Simulation summary

formula & symmetry & case & functional & remark & result \\
\hline
α-cristobalite SiO$_2$(101) surface with 4.9 single silanol groups/nm² & - & reaction O-Ta(OEt)4* + H2O → O-Ta(OH)(OEt)3* + EtOH (co-reactant's ligand exchange; following O-H* + Ta(OEt)5 → O-Ta(OEt)4* + EtOH; the grafted Ta is bonded to one O and one OH of the surface), 1.63 nm² cell & rev-vdW-DF2//r2SCAN+rVV10 & r2SCAN+rVV10 missed its lab check on barriers & E(TS) − E(adsorbed reactants) 0.30 eV; saddle-point energy relative to the reactant asymptote -0.52 eV; activation barrier for the reverse reaction, starting from the adsorbed products 0.02 eV \\
hafnium oxide & Pca2$_1$ & defect pair of Hf-site Sc and O-site C, charge 0, spin 1/2, on the O site with 3 Hf at a mean 2.10 Å, about C1 symmetry, nucleus: C with 1 O at 1.42 Å, 1 Sc at 2.21 Å and 3 Hf at 2.21 to 2.75 Å, part of the defect and with the most spin & r2SCAN on HSE06 geometries & this charge is never the stable one; the electron may be partly the host's own; in a test radical the isotropic part was over 25% off the all-electron value & ¹³C isotropic hyperfine parameter a$_{iso}$ 94.2 MHz; b(¹³C) (where A∥ = a + 2b) 58.8 MHz \\